DFT results

## bare α-quartz SiO2(0001), closed by siloxane bridges, recoil ejection of O from the surface, 10.5 eV O recoil perpendicular to and away from the surface, outermost site, 2 O–Si surface bonds, cell area 1.44 nm², 0 K, one run
r2SCAN molecular dynamics results
potential energy change at 4.93 fs: 2.00 eV
potential energy change at 10.93 fs: 5.48 eV
potential energy change at 20.11 fs: 7.86 eV
potential energy change at 33.93 fs: 8.78 eV
potential energy change at 54.65 fs: 8.88 eV

## monoclinic-phase HfO2(-111) without adsorbates, one impact of a neutral 50 eV Ar atom, projectile launched perpendicular to the surface, aimed to miss oxygen 1.2 Å deep by 0.80 Å and hafnium 1.2 Å deep by 1.59 Å, 0 K substrate, depths taken from the highest host atom, negative above it
r2SCAN molecular dynamics results
remark: one trajectory, not a mean
potential energy change at 0.8 fs: -0.03 eV
potential energy change at 5 fs: -0.05 eV
potential energy change at 9.2 fs: 0.11 eV
potential energy change at 13.4 fs: 1.40 eV
potential energy change at 17.7 fs: 7.69 eV
potential energy change at 22.7 fs: 19.45 eV

## initially bare TiN(100), then modified (N replaced by O: 8.4 per nm²), recoil ejection of O from the surface, 9.712 eV primary knock-on atom O, 0.18 Å deeper than the outermost atom, 5 O–Ti bonds to the slab, directed along the normal toward vacuum, 0.71 nm² cell, 0 K, one simulation
r2SCAN molecular dynamics results
potential energy change at 49.93 fs: 7.97 eV
potential energy change at 60.57 fs: 8.13 eV

## H-terminated Si(111) (one H per surface Si) after addition of 2.6 HF per nm², recoil ejection of H from the surface, outward normal impulse on the hydrogen atom, bound to 1 surface silicon atom and recessed 1.44 Å from the highest atom, recoil energy 3.88 eV, one trajectory in a 1.15 nm² cell at 0 K
r2SCAN molecular dynamics results
potential energy change at 2.07 fs: 1.06 eV
potential energy change at 4.73 fs: 2.46 eV
potential energy change at 8.63 fs: 3.18 eV
potential energy change at 14.07 fs: 3.47 eV

## graphite(0001) surface, one impact of a neutral 14 eV Ar atom, 45° off normal, 0 K slab, initial line of flight 1.90 and 0.92 Å from two C atoms of the top layer, depth z positive into the slab from the outermost host atom
r2SCAN molecular dynamics results
remark: one trajectory, not a mean
potential energy change at 58.6 fs: 4.93 eV
potential energy change at 70.8 fs: 4.19 eV
potential energy change at 82.8 fs: 4.47 eV
potential energy change at 94.8 fs: 3.87 eV
potential energy change at 106.8 fs: 4.37 eV
potential energy change at 147.7 fs: 3.71 eV

## bare Ru(0001) slab, one impact of a neutral 25 eV Ar atom, impact along the surface normal, target point offset 0.1 Å from the center of the largest top-layer opening, initial lateral distances 1.46 and 1.58 Å to top Ru atoms, substrate temperature 0 K, depths referenced to the highest host atom, positive inward
r2SCAN molecular dynamics results
remark: one trajectory, not a mean
potential energy change at 1.2 fs: -0.03 eV
potential energy change at 7.1 fs: 0.01 eV
potential energy change at 13 fs: 0.35 eV
potential energy change at 19 fs: 1.76 eV
potential energy change at 25.4 fs: 6.53 eV
potential energy change at 31.5 fs: 14.82 eV

## initially bare Cu(111), after adding 9.1 Cl per nm², one impact of a neutral 50 eV Ar atom, incident along the normal, aimed at a point 0.1 Å from the middle of the widest gap between the top atoms, on a line that passes 0.09 Å from Cu 0.5 Å below the top and 1.39 Å from Cu 2.5 Å below the top, slab at 0 K, depths below the host's highest atom, negative above it
r2SCAN molecular dynamics results
remark: the pseudopotentials make the closest collision's repulsion too high; one trajectory, not a mean
potential energy change at 0.8 fs: -0.06 eV
potential energy change at 5 fs: -0.03 eV
potential energy change at 9.2 fs: 0.17 eV
potential energy change at 13.4 fs: 1.18 eV
potential energy change at 17.8 fs: 13.80 eV
potential energy change at 20.9 fs: 32.27 eV

## monolayer of MoS2, one impact of a neutral 15 eV Ar atom, incident along the normal, aimed at a point 0.1 Å from the highest atom, which is S, on a line that passes 0.10 Å from S at the top and 1.73 Å from Mo 1.6 Å below the top, slab at 0 K, depths below the host's highest atom, negative above it
r2SCAN molecular dynamics results
remark: one trajectory, not a mean
potential energy change at 1.3 fs: -0.01 eV
potential energy change at 8.9 fs: 0.09 eV
potential energy change at 16.7 fs: 1.10 eV
potential energy change at 25.1 fs: 5.43 eV
potential energy change at 29.4 fs: 7.57 eV
potential energy change at 56.8 fs: 9.32 eV

## bare W(110) slab, one impact of a neutral 25 eV Ar atom, normal incidence, impact parameters 1.57 and 1.69 Å to two top-layer W atoms, slab at 0 K, depth measured from the topmost host atom, positive inward
r2SCAN molecular dynamics results
remark: one trajectory, not a mean
potential energy change at 170.5 fs: 13.67 eV
potential energy change at 380.5 fs: 6.83 eV

## bare Pt(111), one impact of a neutral 6.8 eV Xe atom, incident at 30° from the normal, on a line that passes 1.38 Å from Pt at the top and 1.69 Å from Pt at the top, slab at 0 K, depths below the host's highest atom, negative above it
r2SCAN molecular dynamics results
remark: one trajectory, not a mean
potential energy change at 1.3 fs: -0.06 eV
potential energy change at 24 fs: -0.10 eV
potential energy change at 44.4 fs: -0.09 eV
potential energy change at 65 fs: 0.20 eV
potential energy change at 86.4 fs: 1.32 eV
potential energy change at 112.7 fs: 3.85 eV

## adsorbate-free GaAs(110), recoil ejection of As from the surface, kick 25° from the outward normal at a random open azimuth to the As atom, which has 3 As-Ga bonds to the surface and is outermost, 1.35 nm² cell at 0 K, one trajectory after a recoil of 9.215 eV
r2SCAN molecular dynamics results
potential energy change at 12.41 fs: 0.89 eV
potential energy change at 24.53 fs: 2.31 eV
potential energy change at 38.1 fs: 3.63 eV
potential energy change at 56 fs: 4.40 eV
potential energy change at 75.51 fs: 4.79 eV
potential energy change at 96.64 fs: 5.12 eV

## amorphous Si3N4 with NH2 and NH (rearranged configuration), recoil ejection of H from the surface, single trajectory, topmost H bonded to 1 surface N atom and given 5.724 eV of kinetic energy along the outward normal, 1.16 nm² supercell, T = 0 K
r2SCAN molecular dynamics results
remark: a learned potential made the glass
potential energy change at 1.74 fs: 1.98 eV
potential energy change at 4.16 fs: 4.21 eV
potential energy change at 8.98 fs: 5.04 eV
potential energy change at 16.58 fs: 5.11 eV
potential energy change at 24.5 fs: 5.08 eV

## bare Mo(110) slab, one impact of a neutral 25 eV F atom, normally incident, aimed 0.87 Å from a top-layer Mo atom and 0.84 Å from one 2.1 Å deep, substrate temperature 0 K, depths relative to the highest substrate atom, negative above it
r2SCAN molecular dynamics results
remark: one trajectory, not a mean
potential energy change at 98.2 fs: 10.19 eV
potential energy change at 308 fs: 5.44 eV